Simulation summary

According to r²SCAN, rhombohedral Li$_{2}$La$_{3}$Ga$_{2}$Ge$_{3}$O$_{5}$ in R$\bar{3}$m has a formation energy of -2.03 eV per atom.
According to r²SCAN, tetragonal ScGa$_{2}$Ge in P4/mmm has a calculated electronic band gap of 0.00 eV.